Calculated properties

antiferrodistortive O3SrTi, Co incorporated on the Ti sublattice (CoTi), charge +1, spin 1, about C1 symmetry, nucleus: O with 1 Co at 1.76 Å, 1 Ti at 2.25 Å and 4 Sr at 2.68 to 2.81 Å, 1.76 Å from the atom with the most spin
functional: DD-PBE0 on HSE06 geometries
remark: a lower, rearranged state exists; some of the distortion may be the host's own
¹⁷O Fermi contact term: -11.4 MHz
¹⁷O dipolar hyperfine coupling T (A∥ = a_iso + 2T): 14.3 MHz
¹⁷O quadrupolar coupling constant CQ: -4.89 MHz
spin density integrated over the atom's Voronoi cell: 0.298 electrons

bare TiSi2 (001) substrate (C54 phase), surface Ti atom (bonded to 8 Si, and to P of the adsorbate; 0.1 Å below the adsorbate-free surface's top heavy atom) beside intact adsorbed PCl3, coverage 0.64 per nm²
functional: RPBE ΔSCF on r²SCAN+rVV10 geometries
remark: its lab check passed, but had no case like this; the thin slab distorts; the surface is metastable, as it has a lower form; at best metastable, as a reacted form is lower
XPS chemical shift of Ti 2p3/2 from the substrate component: 0.06 eV

the reaction CH3CH(CH3)OH* → CH3C(CH3)OH* + H* on Ir(111) precovered with 1.9 (Cp) per nm², 1.61 nm² cell
functional: optB88-vdW//rev-vdW-DF2
remark: the same calculation in rev-vdW-DF2 missed its lab check on clean surfaces' barriers; the layer has a lower arrangement that the search missed; it binds differently on the clean surface; the clean surface's cell may differ in width
change in apparent activation energy relative to the clean surface, both measured from the gas phase: 0.14 eV

H at an interstitial site in amorphous In-Ga-Zn oxide (In:Ga:Zn = 3:1:2 at. ratio), 168-atom sample no. 5
functional: HISS + transition-state theory with r²SCAN prefactors
remark: a learned potential made the glass; the activation energy is too high, to judge by measurements
log10 diffusion coefficient (cm²/s) of the defect with charge +1 at T = 100 °C: -17.9

amorphous In-Ga-Zn oxide (In:Ga:Zn = 1:4:1), O atom (bonded to 2 In, 1 Ga and 1 Zn; 3.45 Å from the defect) at an O vacancy (charge 0; the missing O was bonded to 2 Ga and 1 Zn; nearest metals Ga at 1.5 Å, Ga at 1.6 Å, Zn at 2.2 Å, Zn at 3.6 Å and Zn at 3.6 Å)
functional: LAK on r²SCAN geometries
remark: such values missed their lab check; a learned potential made the glass
C_Q (e²qQ/h) of ¹⁷O: 3.04 MHz

H2O2 + SiF(OH)(OSiH3)2 → SiF(OH)(OOH)(OSiH3) + SiH3(OH) (in water), undissociated molecules at 1 mol/L in pure water, no explicit solvent
functional: LC-ωPBE-D3(BJ)/SMD//B3LYP-D4
remark: checked against only a few measurements
ΔrG(25 °C): 39.7 kJ/mol

alpha-Al2O3 in R-3c, Zn on Al's site next to interstitial H, net spin 0 μB at charge 0 and 1 μB at charge -1, in a metastable form at charge 0
functional: HSE06 + one-dimensional multiphonon theory
remark: one charge is never the lowest (negative U); one vibration describes it poorly; from an extrapolated curve; such values missed their lab check badly, and real capture can be far faster
σn (direct multiphonon, 300 K, q = 0): 3.4e-20 cm²
σn (direct multiphonon, 150 K, q = 0): 2.9e-20 cm²
σn (direct multiphonon, 450 K, q = 0): 1.6e-19 cm²
nonradiative electron capture coefficient at room temperature, direct multiphonon emission, for a center initially in charge state 0: 6.4e-13 cm³/s
activation energy of the electron capture cross-section near 300 K, charge state 0: 0.05 eV

one F atom on free-standing pristine graphene
functional: transition-state theory on r²SCAN+rVV10
remark: not checked against measurements; bonds of the sheet break open; the atom probably desorbs more easily than it passes; rough, by a factor of ten or more; no tunnelling
log_10[k(25 °C)/s⁻¹] for crossing the sheet-penetration barrier from the site where it lands: -144.7
log10 of the attempt frequency in s⁻¹ for penetrating the sheet from the landing site, 25 °C: 12.2
log_10[k(400 °C)/s⁻¹] for crossing the sheet-penetration barrier from the site where it lands: -57.1
log10 of the attempt frequency in s⁻¹ for penetrating the sheet from the landing site, 400 °C: 12.4

amorphous gallium zinc oxide with an atomic Ga:Zn ratio of 2:1, Ga atom (bonded to 4 O; 3.10 Å from the defect) at interstitial H (charge -1; as H on metal; nearest metals Zn at 1.7 Å, Zn at 1.7 Å, Ga at 2.5 Å, Ga at 3.1 Å and Ga at 3.3 Å)
functional: HSE06 on r²SCAN geometries
remark: such values missed their lab check; a learned potential made the glass; usually not the lowest form at this charge; includes a lasting rearrangement of the glass
⁷¹Ga NMR quadrupolar coupling parameter C_Q: -18.0 MHz

amorphous HfAl2O5, reaction Hf-O + H2 → Hf-H + H-O of one molecule with one Hf-O bond, at one 2.09 Å bond picked for a low transition state, with the attacked Hf bonded to 6 O, and the leaving O to 2 Al and 1 Hf at angles of 99° and 111° to the bond
functional: transition-state theory on r²SCAN+rVV10
remark: not checked against measurements; a learned potential made the glass; other bonds change too; may be several orders of magnitude too high; the search is unsure in glasses with a metal; includes the molecule's move from another atom, where it may react more easily; rough, as the saddle's unstable mode wasn't resolved; the attacked bond doesn't fully break; no tunnelling or back reaction
intrinsic rate constant at 25 °C with the molecule in place at the bond (log10 of the value in s⁻¹): 3.2

In-site Al near the a-Al2O3/a-In3GaZn2O8 interface, 2.3 Å into the amorphous In3GaZn2O8 from interface 1, at a site bonded to 5 O
functional: TASK
remark: one site in one model; one charge is only metastable; the glass itself may hold the carrier; involves a charge at which the stack's own anions bond to each other; the same calculation in HSE06 missed its lab check
(+2/+1) charge transition level above the VBM of amorphous In3GaZn2O8: -0.21 eV
(+2/0) charge transition level above the VBM of amorphous In3GaZn2O8: -0.17 eV

bare, unpassivated (-111) surface of the monoclinic polymorph of ZrO2, C atom (bonded to N and 2 C; one of 2 alike) of intact adsorbed benzotriazole, coverage 0.75 per nm²
functional: HSE06 ΔSCF on r²SCAN+rVV10 geometries
remark: its lab check passed, but had no case like this
C 1s core-level binding energy (CLBE, from the surface's pre-adsorption vacuum level, aligned to one measured peak): 291.87 eV

OH adsorbed on α-cristobalite SiO2(101) with 4.9 Cl per nm², coverage 0.61 per nm², intact
functional: ωB97M-V//r²SCAN+rVV10
remark: not checked against measurements; at best metastable, as a reacted form is lower in r2SCAN+rVV10
adsorption energy, defined as E(adsorbate/surface) − E(surface) − E(free adsorbate): -0.14 eV

NbC (niobium carbide) in Fm-3m, #225, Zn diffusing by the vacancy mechanism, on Nb's site, paired with a vacancy of Nb
functional: r2SCAN
remark: not checked against measurements
binding energy of the solute–vacancy pair (positive values mean binding): -0.08 eV

diamond-cubic Ge, F–C complex (F_i–C_Ge), at the measured lattice, charge +1, Cs symmetry, local vibrational mode: the 2nd highest of 4
functional: r2SCAN
wave number within the harmonic approximation: 544 cm^-1
harmonic wavenumber for a supercell of 64 lattice sites with single-k-point sampling: 544 cm^-1
harmonic frequency with ¹³C substituted for ¹²C at the defect C atom: 527 cm^-1

Nb_3 on Ru(0001) with 1 ML of H in fcc hollows, lowest form found, unreacted with the surface
functional: PBEsol
remark: the same calculation in r2SCAN+rVV10 missed its lab check; rests on an intact structure that is metastable against reacting with the surface
island binding energy per atom with respect to well-separated adatoms (> 0 if bound): 0.00 eV
detachment energy of one atom to an isolated adatom: 0.42 eV
formation energy per atom with respect to bulk metal: 1.60 eV

gas-phase dissociation SbMe2Ph⁺ → SbMe2⁺ + Ph
functional: ωB97M-V//ωB97X-D3(BJ)
remark: not checked against measurements
dissociation energy at 0 K: 2.76 eV

dissociation of adsorbed SiH3Cl into adsorbed SiH3 and Cl on the Br-covered, Si-terminated Mo3Si(110) surface (7.4 Br nm⁻²), 1.35 nm² cell
functional: RPBE//rev-vdW-DF2
remark: the layer rearranges into a higher form than its reference, and a lower one may exist; an adsorbed state may be short-lived
reverse Ea relative to isolated adsorbed products: 0.01 eV

gas-phase oxidative addition MoHCp(CO)2 + H2O → MoH2Cp(OH)(CO)2
functional: transition-state theory with Eckart tunneling on PW6B95-D3(BJ)//ωB97X-D3(BJ)
remark: the same calculation in ωB97M-V missed its lab check on rates; may be far slower at low pressure
base-10 logarithm of the limiting high-pressure rate constant k∞ in cm³ molecule⁻¹ s⁻¹ at 100 °C: -18.6
base-10 logarithm of the limiting high-pressure rate constant k∞ in cm³ molecule⁻¹ s⁻¹ at 200 °C: -17.6
base-10 logarithm of the limiting high-pressure rate constant k∞ in cm³ molecule⁻¹ s⁻¹ at 300 °C: -16.9
base-10 logarithm of the limiting high-pressure rate constant k∞ in cm³ molecule⁻¹ s⁻¹ at 400 °C: -16.3

bare (010) surface of NiSi (space group Pnma, b < a and b < c), surface Si atom (bonded to 4 Ni and Si, and to N of the adsorbate; 0.2 Å above the adsorbate-free surface's top heavy atom) beside intact adsorbed HfCp(NMe2)3, coverage 0.44 per nm²
functional: r²SCAN ΔSCF on r²SCAN+rVV10 geometries
remark: its lab check passed, but had no case like this; the thin slab distorts; the surface is metastable, as it has a lower form
binding energy of the Si 2p3/2 photoemission line (zero at the Fermi level, calibrated using one measured line): 100.01 eV
XPS chemical shift of Si 2p3/2 from the substrate component: 0.44 eV
initial-state contribution to the substrate-referenced silicon 2p3/2 binding-energy shift: 0.37 eV
relaxation contribution to the Si 2p3/2 chemical shift with respect to the substrate peak: 0.07 eV

freestanding (100)-oriented ZrO2 thin film 6 cation layers thick, cut from the ferroelectric orthorhombic Pca2_1 phase, polar axis c, 1×2 cell, bare, doped with 1 Ba for Zr and 1 O vacancy per 51 Å² cell, dopants in the second cation layer
functional: one-shot HSE06 on r²SCAN+rVV10 orbitals and geometries
remark: not checked against measurements; includes a lasting rearrangement of the host; the k-mesh can miss a band edge
ionisation potential of the dopant-side surface: 8.35 eV
energy from the valence band maximum to the vacuum level at the far face: 8.35 eV
electron affinity Eea of the film face nearer the dopant atoms: 3.12 eV
electron affinity Eea of the film face away from the dopants: 3.12 eV
calculated band gap (counting any surface states): 5.2 eV

ZB AsGa, vacancy–Si complex (VGa–SiGa), charge 0, spin 1, about C1 symmetry, nucleus: As with 3 Ga at 2.44 to 2.46 Å, 3.91 Å from the atom with the most spin
functional: PBEsol on HSE06 geometries
remark: the ground state is unsure
CQ(⁷⁵As): 24.9 MHz
spin density integrated over the atom's Voronoi cell: 0.321 electrons

diamond cubic Si in Fd-3m, #227, Li–Pt complex (Li_i–Pt_Si), net spin 1 μB at charge 0 and 2 μB at charge -1
functional: DD-r²SCAN
remark: the spin is unsure; such barriers missed their lab check, and real ones can be far lower
classical electron trapping barrier from configuration-coordinate potential energy curves, defect charge 0 before capture: 0.09 eV
electron capture barrier from Marcus theory (initial charge state 0): 0.09 eV
Marcus activation energy for hole capture by the defect in charge state -1: 1.49 eV

α-GaN, technetium incorporated on the gallium sublattice, charge +1, spin 1/2, about Cs symmetry, nucleus: Ga with 4 N at 1.92 to 2.01 Å, 3.12 Å from the atom with the most spin
functional: HSE06
remark: the isotropic part lacks core polarization
⁶⁹Ga isotropic hyperfine coupling: 82.7 MHz
Ga-69 dipolar hyperfine constant A_dip (A∥ = A_iso + 2A_dip): 6.35 MHz